Crystal, experimental value, Theory, Remark, Result
GdTaO₄(001) [P2/c]/ZnO(112̄0) [P6₃mc], -, r²SCAN+rVV10 with HSE06 band edges, 4f levels left out, ΔEv (GdTaO₄ relative to ZnO) -0.670 eV; ΔEc (GdTaO₄ relative to ZnO) 2.41 eV
SrBi₂O₄(100) [C2/m]/ZnGeP₂(110) [I4̄2d], -, r²SCAN+rVV10 with HSE06 band edges, -, ΔEv (SrBi₂O₄ relative to ZnGeP₂) -1.31 eV; ΔEc (SrBi₂O₄ relative to ZnGeP₂) 0.357 eV
AlP(110) [F4̄3m]/MoS₂(0001) [R3m], -, r²SCAN+rVV10 with HSE06 band edges, -, ΔEv (AlP relative to MoS₂) -0.601 eV; ΔEc (AlP relative to MoS₂) 0.253 eV
Fd-3m Si(110) on F-43m ZnS(110), "the interface of Si with ZnS: valence band offset = 0.7 eV (in size, (111) face)", r²SCAN+rVV10 with HSE06 band edges, -, ΔEv (Si relative to ZnS) 1.69 eV; ΔEc (Si relative to ZnS) -0.600 eV
Immm CsO(011) on R-3c Al2O3(0001), -, r²SCAN+rVV10 with HSE06 band edges, -, ΔEv (CsO relative to Al₂O₃) 2.93 eV; ΔEc (CsO relative to Al₂O₃) -2.04 eV
WSe₂(0001) [P6₃/mmc]/AlSb(111)B [F4̄3m], -, r²SCAN+rVV10 with HSE06 band edges, -, ΔEv (WSe₂ relative to AlSb) -0.812 eV; ΔEc (WSe₂ relative to AlSb) -0.950 eV
Ca₄P₂O(001) [I4/mmm]/InP(110) [F4̄3m], -, r²SCAN+rVV10 with HSE06 band edges, -, ΔEv (Ca₄P₂O relative to InP) -0.0608 eV; ΔEc (Ca₄P₂O relative to InP) 0.593 eV
SrTiO₃(100) [Pm3̄m]/Cu₂CdSnS₄(001) [I4̄2m], -, r²SCAN+rVV10 with HSE06 band edges, -, ΔEv (SrTiO₃ relative to Cu₂CdSnS₄) -1.46 eV; ΔEc (SrTiO₃ relative to Cu₂CdSnS₄) 0.810 eV